First-principles data

- VS$_2$, nanosheet, on the lattice of WS2: PBE largest local magnetic moment (spin contribution) 0.903 μ_B